DFT results

According to hybrid DFT (HSE06), Ce on Hf's site in monoclinic HfO2 in P21/c (remark: a further charge may be stable; not checked against measurements) has a maximum stable charge state, q_max of 0.00 e and a lowest stable net charge of -1 e.